We ran DFT (PBEsol) on cubic ScHf3N4 [Pm-3m, #221] and found that its highest zone-centre vibration of the computed cell is 515.4 cm⁻¹ and its energy of mixing from HfN and ScN in the Fm-3m structure is -55.57 meV/atom.
When Li4Cl3F [Pm-3m] is calculated with r²SCAN+D3(BJ)-ATM, the highest zone-centre vibration of the computed cell is 346.5 cm⁻¹.
When tetragonal AlScN2 [P-4m2, #115] is calculated with MACE-MPA-0 (machine-learned potential), the highest zone-centre vibration of the computed cell is 629.8 cm⁻¹ and the energy of mixing from AlN and ScN in the F-43m structure is 115.9 meV/atom.
When tetragonal SrZrO3 [I4/mcm] is calculated with r2SCAN meta-GGA, the highest zone-centre vibration of the computed cell is 807.7 cm⁻¹.